[HSEsol] BeMgNaScSe5Zn [No. 6]: calculated band-gap energy = 2.22 eV
[PBEsol] La5N4O [No. 87]: D_calc = 7.16 g/cm³, decomposition energy ΔEd (compound minus competing phases) = 1 meV per atom, DOS at the Fermi level = 0.19 per eV per atom
[r²SCAN] InNi4Sm [No. 216]: cell volume per atom = 14.5 Å^3/atom
[r²SCAN] Au5Be10Rh7 [No. 166]: shear modulus of elasticity = 76 GPa, Young's modulus = 201 GPa
[r2SCAN+U] Mn3O12Ra2Rb2Te [No. 164]: net magnetization = 0.00 Bohr magnetons per atom
[r2SCAN+U+rVV10] (201) Co5Na2O10 surface [No. 12]: surface energy σ = 1.15 J m⁻²
[HSEsol] Cs6S30SbSi6Ta5 [No. 1]: calculated band-gap energy = 1.59 eV
[r2SCAN+rVV10] cobalt oxyhydroxide (CoO2H) [No. 194]: formation energy from the elements = -1.28 eV per atom